Compound	System	Method	Remark	Adsorbate-induced VL shift vs. the surface before adsorption [eV]
amorphous Al2O3 bearing 7.2 fluorine atoms per square nanometer	reacted HF (split into F (on Al) and H (on O)), adsorbed at an areal density of 0.90/nm²	r2SCAN on r2SCAN+rVV10 geometries	one small patch, and a learned potential made the glass; the surface is metastable, as it has a lower form; other products may be lower	-0.13
α-cristobalite SiO2(101) with 4.9 single silanols per nm²	intact adsorbed tBuCOOH, coverage 0.61 per nm²	r2SCAN on r2SCAN+rVV10 geometries	-	-0.34
hydroxylated m-HfO2(-111) with terminal and bridging OH coverages of 2.3 and 2.3 nm⁻²	adsorbed product of the step O-H* + ZrCl4 → O-ZrCl3* + HCl, adsorbed at an areal density of 0.76/nm²	r2SCAN on r2SCAN+rVV10 geometries	the product may have lower forms	0.70
amorphous Si3N4 with NH2 and NH surface densities of 4.3 and 4.3 nm⁻², respectively	reacted MeCHO (inserted into a surface Si-N bond), adsorbed at an areal density of 0.86/nm²	r2SCAN on r2SCAN+rVV10 geometries	one small patch, and a learned potential made the glass; the surface is metastable, as it has a lower form; other products may be lower	0.16
Si(100)-2×1 surface saturated with H–Si–Si–OH dimers, all oriented the same way within a row	intact adsorbed Hf(OMe)4, adsorbed at an areal density of 0.85/nm²	r2SCAN on r2SCAN+rVV10 geometries	-	-0.40
amorphous InGaZnO4 with 6.9 OH groups/nm²	reacted GaMe3 (split into C2H6Ga (on O) and CH3 (on Ga)), adsorbed at an areal density of 0.86/nm²	r2SCAN on r2SCAN+rVV10 geometries	one small patch, and a learned potential made the glass; the surface is metastable, as it has a lower form; other products may be lower	0.12
bare monoclinic-phase ZrO2 (-111) substrate	intact adsorbed SiMe2(NMe2)2, adsorbed at an areal density of 0.75/nm²	r2SCAN on r2SCAN+rVV10 geometries	-	-1.09
clean MgO(100)	intact adsorbed InMe3, adsorbed at an areal density of 0.71/nm²	r2SCAN on r2SCAN+rVV10 geometries	-	0.33
AlN(0001) with its top Al layer fully capped by NH2 and NH3 in a 3:1 ratio	intact adsorbed HfCl4, adsorbed at an areal density of 1.00/nm²	r2SCAN on r2SCAN+rVV10 geometries	the slab has an unscreened polarization field	2.83
bare bixbyite Y2O3(111)	reacted MoO2Cl2 (split into ClMoO2 (on O and Y) and Cl (on Y)), coverage 0.52 per nm²	r2SCAN on r2SCAN+rVV10 geometries	other products may be lower	0.90